DFT results

alpha-quartz silica in P3₂21, Ir interstitial (Irᵢ), net magnetization 0 μB (q = -1), 1 μB (q = -2), metastable geometry for q = -2; DFT (r2SCAN) (remark: one vibration describes it poorly; one charge would lose its carrier to a band; such values missed their lab check); Huang Rhys factor (charge -1, from the geometry of charge -2) 61; effective phonon energy (charge -1, along the -1/-2 configuration coordinate) 22 meV; effective phonon energy (charge -2, along the -1/-2 configuration coordinate) 23 meV; emission width at 0 K (hole capture at charge -2) 0.51 eV
m-hafnia, O-site C paired with the H interstitial (C_{O}–Hᵢ), at the O site with 3 Hf neighbors (average distance 2.08 Å), spin moment 0 μB in the +1 charge state and 1 μB in the 0 charge state; DD-r²SCAN (remark: it has rearranged away from the named sites; a lower electronic state was found; one charge is never the lowest (negative U); one vibration describes it poorly; such values missed their lab check); Huang Rhys factor (charge +1, from the geometry of charge 0) 32; effective phonon energy (charge +1, along the +1/0 configuration coordinate) 71 meV; effective phonon energy (charge 0, along the +1/0 configuration coordinate) 50 meV